Calculated properties

[DFT-HSE06] V3CrMn [Cmcm, orthorhombic], (001) face, film thickness 8.1 Å: workfunction = 4.85 eV
[vdW-DF-cx] Na6CdGe2 [C2/m, monoclinic], (010) face, film thickness 5.2 Å (remark: doubtful): workfunction = 1.65 eV
[SOGGA] TiCo6Al5 [Cmmm, orthorhombic], (010) face, film thickness 18.1 Å: workfunction = 4.92 eV
[DFT-PBEsol] MgSc2Au2 [P4/mbm, tetragonal], (100) face, film thickness 7.6 Å: workfunction = 3.75 eV
[MS-PBEl] Mg2Pd2Ga3 [C2/m], (001) surface, 12.4 Å film: workfunction = 3.98 eV
[DFT-PBEsol] Y3Sc7 [C2/m, monoclinic], (010) face, film thickness 7.0 Å: workfunction = 3.06 eV
[DFT (LDA)] Ti2Al [P-62m, hexagonal], (10-10) face, film thickness 4.3 Å: workfunction = 3.54 eV
[DFT-PBEsol] Ta2CoSi2 [C2/m], (100) surface, 12.6 Å film: workfunction = 4.39 eV
[HISS] Mg4ZnSn3 [P4/mmm, tetragonal], (110) face, film thickness 4.5 Å: workfunction = 3.94 eV
[DFT-HSE06] SrGaSb [Pnma, orthorhombic], (110) face, film thickness 8.3 Å: workfunction = 3.39 eV
[DFT-PBEsol] LaAuAs, slab cut parallel to the (11-20) plane, thickness ≈ 9 Å, indices referred to the ordered cell: workfunction = 4.14 eV
[r2SCAN+rVV10] Ca2Ni2GaC [Immm, orthorhombic], (100) face, film thickness 6.0 Å: workfunction = 3.80 eV
[DFT-r2SCAN] RuCuAl3 [I4mm], (110) surface, 6.6 Å film: workfunction = 4.60 eV
[DFT-PBEsol] Y5PtZn4 [P4/mmm, tetragonal], (101) face, film thickness 10.4 Å: workfunction = 3.40 eV
[v2-sregTM] Sc3AsS2 [P-3m1, trigonal], (10-10) face, film thickness 9.6 Å: workfunction = 3.71 eV
[DFT-PBEsol] MnIr2Co [I-4m2, tetragonal], (100) face, film thickness 5.5 Å (remark: doubtful): workfunction = 5.03 eV